r2SCAN+U predicts that Ni3Sb4O6F6 in I-43m has an elastic shear modulus of 37 GPa and a Young's modulus E of 96 GPa. r²SCAN predicts that the (114) face of LiMg3Ga3 in Cmcm has a surface energy of 0.66 J/m².